DFT results

Task: estimate the r2SCAN+U+rVV10 result for CsTl2MoBr8 [P2/m].
Answer: net magnetization 0.0 μ_B/atom

Q: What does r2SCAN give for Li₄GeRuO₆ [C2, monoclinic]?
A: The net magnetization is 0.2 μ_B/atom.

Q: What does r2SCAN give for CoIr₂ [P3̄m1, trigonal]?
A: The net magnetization is 0.0 μ_B/atom.

Task: estimate the r2SCAN result for Zr2Mn3Ge [C2/m].
Answer: net magnetization 0.3 μ_B/atom